{"formula": "monoclinic Ag₃CuO₂", "sg": "No. 12", "xc": "HSEsol", "remark": "doubtful: the cell and its end members may not have kept one structure", "energy of mixing from Cu2O and Ag2O in the Cmcm structure [meV/atom]": -36.19}
{"formula": "monoclinic AgCu₇O₄", "sg": "No. 12", "xc": "HSE06", "remark": "doubtful: the cell and its end members may not have kept one structure", "energy of mixing from Cu2O and Ag2O in the Cmcm structure [meV/atom]": -1.265}